Simulation summary

Crystal  Symmetry  System  Theory  Result
Hf3PtS8  -  neutral Hf vacancy (site 1 of 2) in a sheet, 36-atom cell  HSE06  vertical distance between the top and bottom atoms 3.719 Å; avg. 1NN radial relaxation around the defect (+ outward, − inward) -0.329 Å; largest host-atom relaxation distance 0.846 Å
BeSe (beryllium selenide)  -  arsenic substituting for selenium in a sheet, with 3.12% arsenic  r2SCAN  vertical distance between the top and bottom atoms 3.202 Å; average distance from the dopant site to its 4 nearest neighbors 2.251 Å; relative variation of the area per atom -0.327 %
HgPH3  P21/m  sheet, 3 layers  r2SCAN+rVV10  vertical distance between the top and bottom atoms 16.57 Å; average spacing between neighboring layers 5.596 Å
ordered Hf0.5Ti0.5S0.5Se1.5  -  neutral sulfur vacancy defect in a sheet, periodic cell with 36 atoms  r2SCAN  vertical distance between the top and bottom atoms 3.283 Å; avg. 1NN radial relaxation around the defect (+ outward, − inward) 0.438 Å; largest host-atom relaxation distance 0.452 Å
InGa5Te3Se3  -  neutral tellurium antisite on the gallium site (site 5 of 5) in a sheet, periodic cell with 36 atoms  r2SCAN  vertical distance between the top and bottom atoms 6.285 Å; avg. 1NN radial relaxation around the defect (+ outward, − inward) 0.423 Å; largest host-atom relaxation distance 0.957 Å
NiF3 (nickel fluoride)  -  (11-20)-cut slab, thickness ~10 Å, H replacing the outermost F atoms  PBEsol  vertical distance between the top and bottom atoms 8.550 Å; nearest-neighbor distance between a substituted site and the rest of the film 1.423 Å
HfTeHI  R3m, No. 160  isolated sheet, 2 layers thick  r2SCAN+D3(BJ)  vertical distance between the top and bottom atoms 11.52 Å; average spacing between neighboring layers 7.532 Å
ordered Hf0.5Zr0.5STe  -  antimony substituting for tellurium in a sheet, with 12.5% antimony  r2SCAN  vertical distance between the top and bottom atoms 3.862 Å; average distance from the dopant site to its 3 nearest neighbors 2.896 Å; relative variation of the area per atom -0.928 %
In2TeS  -  neutral In vacancy (next to 1 In and 3 Te) in a sheet, 36-atom cell  r2SCAN  vertical distance between the top and bottom atoms 5.655 Å; avg. 1NN radial relaxation around the defect (+ outward, − inward) -0.834 Å; largest host-atom relaxation distance 0.993 Å
ordered Sb2Se1.5Te1.5  -  tin substituting for antimony (site 1 of 4) in a sheet, with 12.5% tin  r2SCAN  vertical distance between the top and bottom atoms 7.149 Å; average distance from the dopant site to its 6 nearest neighbors 2.926 Å; relative variation of the area per atom 0.078 %
Bi2SSe2  -  neutral selenium vacancy defect (3-fold site) in a sheet, periodic cell with 35 atoms  HSE06  vertical distance between the top and bottom atoms 6.807 Å; avg. 1NN radial relaxation around the defect (+ outward, − inward) -0.096 Å; largest host-atom relaxation distance 0.162 Å
CuC4N2H4Cl2  C2/m, No. 12  isolated sheet, 1-layer-thick film  HSE06+D3  vertical distance between the top and bottom atoms 3.997 Å; lattice parameter along the a axis 3.732 Å; b-axis length 6.813 Å
TiMoReS6  -  neutral Mo-on-S antisite (next to 1 Re and 2 Ti) in a sheet, 27-atom cell  r2SCAN  vertical distance between the top and bottom atoms 3.391 Å; avg. 1NN radial relaxation around the defect (+ outward, − inward) 0.076 Å; largest host-atom relaxation distance 0.228 Å
C3NH5Br  P-1  sheet, 2 layers  HSE06+D3  vertical distance between the top and bottom atoms 8.472 Å; average spacing between neighboring layers 4.667 Å
ordered GaTe0.5Se0.5  -  neutral tellurium vacancy defect in a sheet, periodic cell with 32 atoms  HSE06  vertical distance between the top and bottom atoms 5.160 Å; avg. 1NN radial relaxation around the defect (+ outward, − inward) -0.162 Å; largest host-atom relaxation distance 0.591 Å
VSe2 (vanadium selenide)  -  neutral vanadium vacancy defect in a sheet, periodic cell with 36 atoms  PBEsol  vertical distance between the top and bottom atoms 3.282 Å; avg. 1NN radial relaxation around the defect (+ outward, − inward) -0.285 Å; largest host-atom relaxation distance 0.424 Å